Computed values

Formula	System	Theory	Remark	Result
amorphous InGaZnO4 (cooled at 270 K/ps)	O atom (bonded to 2 In and 2 Zn; 3.25 Å from the defect) at interstitial H (charge -1; as H on metal; nearest metals Ga at 1.6 Å, Ga at 2.0 Å, In at 2.6 Å, Zn at 3.5 Å and Zn at 3.5 Å)	r²SCAN	such values missed their lab check; a learned potential made the glass; usually not the lowest form at this charge; the sign means little, as η is near 1	¹⁷O quadrupolar coupling constant C_Q -3.31 MHz; electric-field-gradient (EFG) asymmetry η 0.93
amorphous Ga-Zn mixed oxide with a molar Ga-to-Zn ratio of 1:5	O atom (neighbours Zn at 1.86 Å (which has 4 O), Zn at 1.90 Å (4 O), Zn at 1.93 Å (4 O); 2.78 Å from the defect) at an O vacancy holding one H (charge -1; as H on metal; the missing O was bonded to 4 Zn; nearest metals Zn at 1.8 Å, Zn at 1.8 Å, Zn at 2.2 Å, Zn at 2.7 Å and Zn at 3.3 Å)	LAK on r²SCAN geometries	such values missed their lab check; a learned potential made the glass; metals trap two of the electrons, and in HSE06 such forms are almost never as stable as charge +1	¹⁷O quadrupolar coupling constant C_Q 3.65 MHz; electric-field-gradient (EFG) asymmetry η 0.52
amorphous oxide with a metal composition of In:Ga:Zn = 2:1:1	O atom (bonded to 2 In, 1 Ga and 1 Zn at 1.85 to 2.46 Å), defect-free, quenched sample 6	r²SCAN with semicore states	such values missed their lab check; a learned potential made the glass	¹⁷O quadrupolar coupling constant C_Q -2.06 MHz
amorphous oxide with a metal composition of In:Ga:Zn = 1:3:6	O atom (bonded to 1 Ga and 2 Zn; to 1 In, 1 Ga and 2 Zn without the defect; 2.91 Å from the defect) at interstitial H (charge -1; as H on metal; nearest metals Zn at 1.6 Å, Zn at 1.6 Å, In at 2.7 Å, Zn at 3.1 Å and Zn at 3.2 Å)	r²SCAN	such values missed their lab check; a learned potential made the glass; usually not the lowest form at this charge; includes a lasting rearrangement of the glass	¹⁷O quadrupolar coupling constant C_Q 3.70 MHz; electric-field-gradient (EFG) asymmetry η 0.58
amorphous oxide with a metal composition of In:Ga:Zn = 3:1:2	O atom (bonded to 1 In, 1 Ga and 1 Zn; 3.65 Å from the defect) at interstitial H (charge -1; as a hydroxyl; nearest metals Zn at 2.3 Å, Ga at 2.4 Å, Zn at 2.7 Å, In at 2.8 Å and Ga at 2.8 Å)	LAK on r²SCAN geometries	such values missed their lab check; a learned potential made the glass; it may ionize in a larger cell; metals trap two of the electrons, and in HSE06 such forms are almost never as stable as charge +1; includes a lasting rearrangement of the glass; the sign means little, as η is near 1	¹⁷O quadrupolar coupling constant C_Q -3.29 MHz
amorphous In-Ga mixed oxide with a molar In-to-Ga ratio of 1:1	O atom (bonded to 2 In and 1 Ga; 2.99 Å from the defect) at an O vacancy (charge +2; the missing O was bonded to 1 In and 2 Ga; nearest metals Ga at 1.7 Å, Ga at 1.8 Å, In at 2.1 Å, Ga at 3.0 Å and Ga at 3.2 Å)	LAK on r²SCAN geometries	such values missed their lab check; a learned potential made the glass	¹⁷O quadrupolar coupling constant C_Q 4.79 MHz
amorphous In-Ga-Zn oxide (In:Ga:Zn = 4:1:1)	O atom (bonded to 2 In and 1 Ga; 3.63 Å from the defect) at an O vacancy holding two H (charge 0; as two H on metals; the missing O was bonded to 4 In; nearest metals In at 2.2 Å, In at 2.2 Å, In at 2.2 Å, In at 2.3 Å and In at 3.7 Å)	r²SCAN	such values missed their lab check; a learned potential made the glass; includes a lasting rearrangement of the glass	¹⁷O quadrupolar coupling constant C_Q 5.20 MHz; electric-field-gradient (EFG) asymmetry η 0.22
In2O3 with an amorphous structure	O atom (bonded to 3 In; 2.81 Å from the defect) at interstitial H (charge -1; as H on metal; nearest metals In at 1.8 Å, In at 1.9 Å, In at 3.2 Å, In at 3.3 Å and In at 3.4 Å)	HSE06 on r²SCAN geometries	such values missed their lab check; a learned potential made the glass; usually not the lowest form at this charge; includes a lasting rearrangement of the glass	¹⁷O quadrupolar coupling constant C_Q 4.78 MHz
amorphous In-Zn mixed oxide with a molar In-to-Zn ratio of 1:1	O atom (bonded to 4 In; 3.71 Å from the defect) at an O vacancy holding one H (charge +1; as H on metal; the missing O was bonded to 3 In and 1 Zn; nearest metals Zn at 2.0 Å, In at 2.2 Å, In at 2.2 Å, In at 2.7 Å and Zn at 3.3 Å)	HSE06 on r²SCAN geometries	such values missed their lab check; a learned potential made the glass	¹⁷O quadrupolar coupling constant C_Q 6.53 MHz
amorphous In-Ga-Zn oxide (In:Ga:Zn = 5:1:6)	O atom (bonded to 4 Zn; 3.30 Å from the defect) at an O vacancy holding one H (charge -1; as H on metal; the missing O was bonded to 1 In, 1 Ga and 1 Zn; nearest metals Ga at 1.8 Å, Zn at 2.1 Å, In at 2.7 Å, In at 3.0 Å and Zn at 3.0 Å)	HSE06 on r²SCAN geometries	such values missed their lab check; a learned potential made the glass; it may ionize in a larger cell; metals trap two of the electrons, and in HSE06 such forms are almost never as stable as charge +1; includes a lasting rearrangement of the glass	¹⁷O quadrupolar coupling constant C_Q 2.19 MHz
amorphous oxide with a metal composition of In:Ga:Zn = 2:1:2	O atom (bonded to 1 Ga and 2 Zn at 1.81 to 1.93 Å), defect-free, quenched sample 2	HSE06 on r²SCAN geometries	such values missed their lab check; a learned potential made the glass	¹⁷O quadrupolar coupling constant C_Q 4.77 MHz
amorphous In-Ga-Zn oxide (In:Ga:Zn = 2:2:1)	O atom (bonded to 1 In, 2 Ga and 1 Zn; 2.97 Å from the defect) at interstitial H (charge -1; as a hydroxyl; nearest metals Zn at 2.4 Å, In at 2.7 Å, In at 2.8 Å, Ga at 2.9 Å and In at 3.1 Å)	HSE06 on r²SCAN geometries	such values missed their lab check; a learned potential made the glass; metals trap two of the electrons, and in HSE06 such forms are almost never as stable as charge +1	¹⁷O quadrupolar coupling constant C_Q -2.64 MHz
amorphous oxide with a metal composition of In:Ga:Zn = 4:2:3	O atom (bonded to 2 In and 2 Zn; 3.34 Å from the defect) at interstitial H (charge -1; as H on metal; nearest metals Zn at 1.8 Å, In at 1.9 Å, Zn at 3.0 Å, Zn at 3.1 Å and In at 3.2 Å)	LAK on r²SCAN geometries	such values missed their lab check; a learned potential made the glass; usually not the lowest form at this charge	¹⁷O quadrupolar coupling constant C_Q 1.67 MHz
amorphous In-Ga-Zn oxide (In:Ga:Zn = 1:3:2)	O atom (bonded to 1 In, 1 Ga and 1 Zn; 3.80 Å from the defect) at an O vacancy holding one H (charge +1; as H on metal; the missing O was bonded to 2 Ga and 1 Zn; nearest metals Ga at 1.7 Å, Zn at 1.9 Å, Ga at 2.1 Å, Ga at 2.9 Å and In at 3.5 Å)	LAK on r²SCAN geometries	such values missed their lab check; a learned potential made the glass	¹⁷O quadrupolar coupling constant C_Q 4.00 MHz
amorphous oxide with a metal composition of In:Ga:Zn = 1:1:4	O atom (bonded to 1 In and 3 Zn; 2.91 Å from the defect) at an O vacancy holding one H (charge -1; as H on metal; the missing O was bonded to 4 Zn; nearest metals Zn at 1.5 Å, Zn at 1.7 Å, In at 2.1 Å, Zn at 2.7 Å and Zn at 3.3 Å)	HSE06 on r²SCAN geometries	such values missed their lab check; a learned potential made the glass; it may ionize in a larger cell; metals trap two of the electrons, and in HSE06 such forms are almost never as stable as charge +1; the sign means little, as η is near 1	¹⁷O quadrupolar coupling constant C_Q 2.94 MHz
amorphous oxide with a metal composition of In:Ga:Zn = 1:4:1	O atom (bonded to 3 Ga; 2.99 Å from the defect) at an O vacancy holding two H (charge +2; as one H on metal and a hydroxyl; the missing O was bonded to 3 Ga; nearest metals Ga at 1.8 Å, Ga at 2.4 Å, Ga at 2.8 Å, Ga at 2.9 Å and Ga at 3.1 Å)	r²SCAN	such values missed their lab check; a learned potential made the glass	¹⁷O quadrupolar coupling constant C_Q 5.62 MHz; electric-field-gradient (EFG) asymmetry η 0.36
amorphous oxide with a metal composition of In:Ga:Zn = 1:2:1	O atom (bonded to 1 In, 1 Ga and 2 Zn at 1.89 to 2.11 Å), defect-free, quenched sample 1	HSE06 on r²SCAN geometries	such values missed their lab check; a learned potential made the glass	¹⁷O quadrupolar coupling constant C_Q 1.72 MHz
amorphous oxide with a metal composition of In:Ga:Zn = 5:1:3	O atom (bonded to 3 In and 1 Zn; 2.75 Å from the defect) at an O vacancy holding one H (charge -1; as H on metal; the missing O was bonded to 3 In and 1 Zn; nearest metals In at 1.7 Å, Zn at 2.1 Å, In at 2.5 Å, In at 2.6 Å and In at 3.4 Å)	HSE06 on r²SCAN geometries	such values missed their lab check; a learned potential made the glass; it may ionize in a larger cell; metals trap two of the electrons, and in HSE06 such forms are almost never as stable as charge +1; the sign means little, as η is near 1	¹⁷O quadrupolar coupling constant C_Q -2.66 MHz
amorphous In-Ga-Zn oxide (In:Ga:Zn = 3:1:1)	O atom (neighbours Ga at 1.89 Å (which has 4 O), Zn at 1.97 Å (3 O), Zn at 2.09 Å (5 O), In at 2.16 Å (5 O); 2.58 Å from the defect) at an O vacancy (charge +2; the missing O was bonded to 2 In and 2 Zn; nearest metals In at 2.2 Å, In at 2.3 Å, Zn at 2.4 Å, Zn at 2.8 Å and Zn at 3.0 Å)	r²SCAN	such values missed their lab check; a learned potential made the glass	¹⁷O quadrupolar coupling constant C_Q 2.54 MHz; electric-field-gradient (EFG) asymmetry η 0.22
Ga2O3 with an amorphous structure	O atom (bonded to 3 Ga at 1.88 to 1.94 Å), defect-free, quenched sample 2	HSE06 on r²SCAN geometries	such values missed their lab check; a learned potential made the glass	¹⁷O quadrupolar coupling constant C_Q 5.61 MHz
amorphous oxide with a metal composition of In:Ga:Zn = 3:2:1	O atom (bonded to 3 In and 1 Zn; 3.70 Å from the defect) at interstitial H (charge -1; as H on metal; nearest metals Ga at 1.6 Å, In at 2.5 Å, In at 2.7 Å, Ga at 3.2 Å and Ga at 3.3 Å)	LAK on r²SCAN geometries	such values missed their lab check; a learned potential made the glass; usually not the lowest form at this charge; includes a lasting rearrangement of the glass	¹⁷O quadrupolar coupling constant C_Q 1.67 MHz
amorphous In-Zn mixed oxide with a molar In-to-Zn ratio of 1:2	O atom (bonded to 1 In and 3 Zn; 2.93 Å from the defect) (the lower in coupling of 2 such) at an O vacancy holding one H (charge -1; as H on metal; the missing O was bonded to 1 In and 3 Zn; nearest metals In at 1.9 Å, Zn at 1.9 Å, Zn at 2.3 Å, Zn at 2.4 Å and Zn at 3.6 Å)	r²SCAN	such values missed their lab check; a learned potential made the glass; it may ionize in a larger cell; metals trap two of the electrons, and in HSE06 such forms are almost never as stable as charge +1	¹⁷O quadrupolar coupling constant C_Q -2.53 MHz; electric-field-gradient (EFG) asymmetry η 0.62
amorphous oxide with a metal composition of In:Ga:Zn = 1:1:2	O atom (bonded to 3 In and 1 Ga; 3.52 Å from the defect) at an O vacancy (charge +2; the missing O was bonded to 3 In and 1 Zn; nearest metals In at 2.1 Å, In at 2.2 Å, Zn at 2.4 Å, In at 2.8 Å and Zn at 3.5 Å)	r²SCAN	such values missed their lab check; a learned potential made the glass; includes a lasting rearrangement of the glass	¹⁷O quadrupolar coupling constant C_Q 1.70 MHz; electric-field-gradient (EFG) asymmetry η 0.12
amorphous Ga-Zn oxide (Ga:Zn = 5:1)	O atom (bonded to 3 Ga; 3.04 Å from the defect) at an O vacancy holding one H (charge -1; as H on metal; the missing O was bonded to 3 Ga; nearest metals Ga at 1.5 Å, Ga at 1.7 Å, Ga at 2.1 Å, Ga at 3.2 Å and Ga at 3.4 Å)	LAK on r²SCAN geometries	such values missed their lab check; a learned potential made the glass; metals trap two of the electrons, and in HSE06 such forms are almost never as stable as charge +1	¹⁷O quadrupolar coupling constant C_Q 4.33 MHz